We ran hybrid DFT (HSE06) on a pair made of a manganese atom occupying a gallium lattice site and a sulfur atom occupying a nitrogen lattice site in gallium(III) nitride (charge 0, spin 5/2, about Cs symmetry, nucleus: Ga with 4 N at 1.91 to 1.96 Å, 3.02 Å from the atom with the most spin, mean of 2 alike) and found that its nuclear quadrupole coupling constant (NQCC) of gallium-69 is -8.56 MHz, its EFG asymmetry (V_xx − V_yy)/V_zz is 0.35, its integrated spin magnetization in the atom's Voronoi volume is 0.010 electrons, its l = 0 projected spin population in the atom's PAW sphere is 0.002 electrons, its p-orbital spin population in the atom's PAW sphere is 0.003 electrons and its N_d↑ − N_d↓ in the atom's PAW sphere is 0.003 electrons.